compound & space group & system & method & remark & result & experimental value \\
\hline
Zr2S3Te & P3m1 & neutral S vacancy (site 1 of 3), 24-atom cell, from the pure elements & PET-OMat-S (machine-learned potential) & doubtful: it includes the strain energy of another functional's geometry & defect formation energy 1.86 eV & - \\
C15 Ir2Y & #227 & Ag-for-Ir substitution (Ag_Ir), 1 out of 16 & r2SCAN meta-GGA & - & substitution energy E_sub 1.25 eV & - \\
indium aluminum phosphide In2AlP3 & #9 & (010)-oriented surface, film thickness 3.5 Å & r2SCAN meta-GGA & - & average nearest-neighbor distance 2.386 Å; z_max − z_min of the slab's atomic positions 1.955 Å; minimum nearest-neighbour distance 2.291 Å & - \\
hafnium germanate (HfGeO4) & #65 & neutral O interstitial (O_i), supercell of 24 atoms & DFT (PBE) & - & calculated largest energy gap near the Fermi level 2.215 eV; calculated E_gap (HOMO-LUMO) 2.215 eV & - \\
YScInN3 & - & (010) film, about 7 Å thick (on the ordered crystal's own axes), with La for the outermost Y & DFT (PBEsol) & - & EA 2.29 eV & - \\
scandium aluminum gallium nitride ScAlGaN3 & #15 & (010)-oriented surface, film thickness 13.9 Å & DFT (PBE) & - & EA 2.74 eV & - \\
ordered Hf0.5Ti0.5Te2 & #164 & neutral H interstitial (H_i), supercell of 24 atoms & PBE+D3(BJ) & - & average DOS within approximately ±0.4 eV of the Fermi level 0.411 states/eV per atom & - \\
L10 iron palladium & - & neutral Pd antisite on the Fe site (Pd_Fe), +1.2% biaxial strain in the (001) plane, 32-atom supercell & DFT (PBE) & - & average DOS within approximately ±0.4 eV of the Fermi level 0.847 states/eV per atom; spin polarization ratio near the Fermi energy -63.71 %; total magnetization of the cell 50.92 Bohr magnetons; largest atomic spin magnetic moment 3.056 Bohr magnetons & - \\
wurtzite aluminum nitride & - & (10-10)-oriented surface, film thickness 8.1 Å & DFT (PBE) & - & average nearest-neighbor distance 1.831 Å; z_max − z_min of the slab's atomic positions 6.227 Å; minimum nearest-neighbour distance 1.774 Å & - \\
In5GaP4As2 & P1 & - & DFT (PBE) & - & calculated largest energy gap near the Fermi level 0.366 eV; calculated E_gap (HOMO-LUMO) 0.366 eV & - \\
lead germanide PbGe & #216 & neutral Ge vacancy (V_Ge), 32-atom supercell, Ge-rich conditions & DFT (PBE) & - & defect formation energy 0.73 eV & - \\
tungsten diselenide (WSe2) & #194 & neutral Se vacancy (V_Se), 24-atom supercell at -4.5% equibiaxial strain parallel to (0001), Se-rich growth conditions & optB88-vdW & doubtful: it includes the strain energy of another functional's geometry & defect formation energy 1.70 eV & - \\
AuYS2 & P3m1 & (11-20) surface, 11.0 Å film & DFT (PBE) & doubtful: the cells may differ in a second way, such as a distortion that only some of them made, so their differences needn't come from the stated change & surface energy σ 0.15 J/m^2 & - \\
indium monosulfide (InS) & #194 & ultrathin sheet, 1 monolayer & HSE06@PBE & - & calculated direct band gap 2.717 eV & bulk InS (β, orthorhombic): smallest direct gap 2.58 eV \\
ordered Mg0.5Zn0.5O & #166 & (10-10)-oriented surface, film thickness 4.3 Å & r2SCAN meta-GGA & - & surface energy σ 2.17 J/m^2 & - \\
ordered Na0.5Li0.5S & #156 & neutral S antisite on the Li site (S_Li) (site 2 of 4), supercell of 48 atoms & DFT (PBE) & - & total magnetization of the cell 1 Bohr magnetons; largest atomic spin magnetic moment 0.293 Bohr magnetons & - \\